formula, case, method, remark, result
Σ9 (111)/(-1-15)[1-10] asymmetric tilt grain boundary in bcc W, -, DFT-PBEsol, not checked against measurements, W_sep 5.25 J/m^2
the (33-62) twin boundary in WC-type TaN, -, DFT (r2SCAN), not checked against measurements; the cut leaves faces that lie above the crystal's plain ones, W_sep 4.48 J/m^2
[001] symmetric tilt GB Σ13(320) of fcc-Al, -, DFT (r2SCAN), not checked against measurements, W_sep 1.71 J/m^2
the fcc Ir(001) / 15.2 O atoms per nm² / fcc Ir(001) junction, "listed from the bottom up, close-packed rows parallel", DFT-PBEsol, the same calculation in r2SCAN missed its lab check; an idealized interface; the parted faces rebuild; a lower structure may exist, W_sep (weakest cleavage plane) 1.61 J/m^2
the (32-52) twin boundary in WC-type WC, -, DFT (r2SCAN), not checked against measurements, W_sep 5.18 J/m^2
the Σ21 (111) twist grain boundary in rock-salt MgO, -, DFT (r2SCAN), not checked against measurements, W_sep 4.21 J/m^2
the MnP-type NiSi(010) / 3.5 C atoms per nm² / MnP-type NiSi(010) junction, "listed from the bottom up, close-packed rows parallel", DFT (r2SCAN), this method missed its lab check; an idealized interface; the parted faces rebuild, W_sep (weakest cleavage plane) 3.44 J/m^2
fluorite-type CoSi2(111)/F (11.4 nm⁻²)/CoSi2(111) junction with both leads Si-terminated, "bottom-to-top order, close-packed directions parallel, both leads aligned", DFT-PBEsol, the same calculation in r2SCAN missed its lab check; an idealized interface; a small or negative work is unsure; a lower structure may exist, W_sep (weakest cleavage plane) 0.04 J/m^2
the Σ17 (410)[001] symmetric tilt grain boundary in fcc Ag, -, RPBE, not checked against measurements, W_sep 0.90 J/m^2
Σ7 (321)[-111] symmetric tilt grain boundary in L12 Al3Sc, -, DFT-PBEsol, not checked against measurements, W_sep 2.24 J/m^2
Σ11 (113)[1-10] symmetric tilt grain boundary in diamond-cubic Si, -, DFT (r2SCAN), not checked against measurements, W_sep 2.76 J/m^2
Σ53 (6-41)[11-2] symmetric tilt grain boundary in CsCl-type IrAl, -, DFT (r2SCAN), not checked against measurements, W_sep 3.04 J/m^2
Σ33 (714)[11-2] STGB in FCC Rh, -, DFT-PBEsol, not checked against measurements; the work of separation may be too high; may not be converged, W_sep 4.31 J/m^2
B20 CoSi(001) homojunction at an interfacial Cl coverage of 7.8 atoms nm⁻², "bottom-to-top order, close-packed directions parallel", RPBE, the same calculation in r2SCAN missed its lab check; an idealized interface; a small or negative work is unsure, W_sep (weakest cleavage plane) 0.04 J/m^2
the Σ97 (5 5 12)[1-10] symmetric tilt grain boundary in bcc Ta, -, DFT-PBEsol, not checked against measurements; may depend on the cell's size, W_sep 5.06 J/m^2
Σ31 (651)[-111] symmetric tilt grain boundary in bcc Fe, -, DFT-PBEsol, not checked against measurements; may depend on the cell's size, W_sep 4.61 J/m^2